DFT results

Ba6Au3Ga (P21/m) | r²SCAN | formation energy -0.5 eV atom⁻¹
As2 In1 Na1 O7 (C2/c) | r²SCAN | average net Bader charge per Na atom 0.90 e | average net Bader charge per In atom 2.10 e | average net Bader charge per As atom 2.84 e | average net Bader charge per O atom -1.24 e
O3 Se1 Tl1 (P2<sub>1</sub>/c) | r²SCAN | energy offset between the first and second valence bands 0.36 eV
C3H2AgN3O2 (P21/c, #14) | r²SCAN | r2SCAN gap without SOC 1.53 eV
Pd5ZnSe (P4/mmm) | r²SCAN | ω<sub>p</sub> 2.97 eV | rms Fermi velocity ⟨v_F²⟩^(1/2) 4.60 ×10⁵ m/s | figure of merit ρ<sub>0λ</sub> 29.2 ×10⁻¹⁶ Ω m² | plasma frequency along the direction where it is lowest 2.59 eV | Drude plasma energy (maximum over directions) 3.61 eV | electrical resistivity times electron mean free path (ρ·λ) for transport along the best axis 22.0 ×10⁻¹⁶ Ω m²
rubidium tetrathiomolybdate (Rb<sub>2</sub>MoS<sub>4</sub>) (Pnma) | r2SCAN+rVV10 | average net Bader charge per Rb atom 0.84 e | average net Bader charge per Mo atom 1.62 e | average net Bader charge per S atom -0.82 e
Bi4 Zr1 (I-42m) | r2SCAN+rVV10 | theoretical band gap 0.0 eV
Be4 Se1 Te3 (P-4m2) | r²SCAN | ratio of bulk modulus to shear modulus 1.40 | v<sub>l</sub> 5.04 km s⁻¹ | shear-wave speed c<sub>s</sub> 3.05 km s⁻¹ | average acoustic velocity 3.37 km s⁻¹ | Debye temp. 362 K | amorphous limit of the lattice thermal conductivity 0.81 W/(m·K)
Cl2 Ge1 I2 Tl2 (I4/mmm) | r2SCAN+rVV10 | n-type DOS effective mass 0.82 m0 | N<sub>c</sub> at 300 K 1.9e+19 cm^-3 | energy separation between the two lowest conduction bands 0.00 eV | effective mass (holes) 0.20 m0 | hole DOS mass m<sub>dh</sub> 0.46 m0 | valence band effective density of states N<sub>v</sub> at 300 K 7.9e+18 cm^-3
Hf1 In1 Pd1 Zn1 (F-43m) | r²SCAN | 400–700 nm absorption cross section per volume of a sphere in water in the small-particle limit 16 μm²/μm³ | 700–1350 nm absorption cross section per volume of a sphere in water in the small-particle limit 5.0 μm²/μm³
Cr1 Rh1 (Pmma) | r²SCAN | L* value 82 | redness (a*) 3 | yellowness (b*) 0.00 | chroma in the CIE L*a*b* colour space 3
Co1 Mo1 Ni2 (Cmcm) | r²SCAN | resistivity–mean free path product along the worst axis 23.8 ×10⁻¹⁶ Ω m²
Ca1 Cu1 (R-3m) | r2SCAN+rVV10 | g(E<sub>F</sub>) 0.54 per eV per atom
S1 Se1 Tl4 (C2/m) | HSE | theoretical band gap 0.0 eV
Sn1 Ti1 V2 (P4<sub>2</sub>/mmc) | r²SCAN | relative change in magnetic moment per unit volumetric strain, (dM/M)/(dV/V) 1.86 | incompressibility K 113 GPa
F6 Mo1 Tl1 (C2/m) | r2SCAN+U | site-resolved magnetic moment (Mo) 0.53 μ_B
cisplatin (diamminedichloroplatinum) | r2SCAN+rVV10 | ⟨V<sub>Bader</sub>⟩(Pt) 19.5 Å^3 | ⟨V<sub>Bader</sub>⟩(N) 13.3 Å^3 | ⟨V<sub>Bader</sub>⟩(H) 3.3 Å^3 | ⟨V<sub>Bader</sub>⟩(Cl) 29.2 Å^3
Ca1 S6 Sr5 (C2/m) | r2SCAN+rVV10 shifted to the HSE06 gap | n<sub>∞</sub> 2.08 | high-frequency relative permittivity 4.35 | real part of the complex refractive index at 589 nm 2.16 | birefringence Δn at long wavelengths 0.000 | birefringence at a wavelength of 589 nm 0.000 | Abbe value 19
Au1 Fe1 Pd1 Pt1 (P4mm) | r²SCAN | magnetization M 1.0 μB/atom
Co1 Sc1 Ti1 (P-62m) | r²SCAN | ⟨V<sub>Bader</sub>⟩(Sc) 11.7 Å^3 | ⟨V<sub>Bader</sub>⟩(Ti) 12.9 Å^3 | ⟨V<sub>Bader</sub>⟩(Co) 24.6 Å^3
Au1 Hf4 In1 N2 (P-6m2) | r²SCAN | average net Bader charge per Hf atom 1.63 e | average net Bader charge per Au atom -1.54 e | average net Bader charge per In atom -0.92 e | average net Bader charge per N atom -2.02 e
F5 Mn1 Sr1 (C2/c) | r2SCAN+U | average net Bader charge per Sr atom 1.75 e | average net Bader charge per Mn atom 2.06 e | average net Bader charge per F atom -0.76 e
Ac1 Cd1 O1 Sb1 (P4/nmm) | r²SCAN | n(Sb 5s) per atom summed over filled states 1.7 | occupied Sb 5s band centre relative to the VBM -9.30 eV | n(Sb 5p) per atom summed over filled states 4.2 | occupied Sb 5p band centre relative to the VBM -2.33 eV | n(O 2p) per atom summed over filled states 4.7 | occupied O 2p band centre relative to the VBM -3.83 eV
Ag3InF6 (P21/c) | r²SCAN | first-neighbor distance r(In–F) 2.08 Å | first-neighbor distance r(Ag–F) 2.40 Å